{"formula": "CSe₂", "sg": "Pa3̄, no. 205", "case": "under an applied pressure of 1 GPa", "xc": "DFT-LDA", "enthalpy relative to the R3̄c phase [meV/atom]": 1.350}